DFT results

At the HSE06 ΔSCF level, a Si atom (bonded to 4 C at 1.86 to 1.97 Å; 3.0 Å from the defect's centre; 3.8 Å into the 4H-SiC from the interface) at a Si vacancy (charge +2; 2.2 Å into the 4H-SiC from the interface) in a stack of SiO$_{2}$ on (11-20) 4H-SiC (remark: atoms' shifts narrowly missed their lab check; one small model of the interface; includes a wider rearrangement of the stack; atoms move off their sites; the frozen core made Si's shifts 12% too large in test molecules) shows a ΔBE(Si 2p) vs. the interior average of defect-free 4H-SiC of 1.02 eV.
At the PBEsol ΔSCF on HSE06 geometries level, a Si atom (bonded to 3 O at 1.62 to 1.64 Å and 1 Si at 2.54 Å; 1.4 Å from the defect's centre; 2.2 Å into the amorphous SiO2 from the interface) at an O vacancy (charge 0; 0.9 Å into the amorphous SiO2 from the interface) in a stack of SiO$_{2}$/Si(110) (remark: atoms' shifts narrowly missed their lab check; one small model of the interface; the frozen core made Si's shifts 12% too large in test molecules) shows a ΔE$_{B}$(Si 2p) relative to the same atom in the defect-free system of -0.76 eV, a Si 2p core-level shift in the initial-state approximation, with respect to the same atom in the absence of the defect of 0.21 eV and a core-hole screening contribution to the Si 2p shift with respect to the same atom in the absence of the defect of -0.97 eV.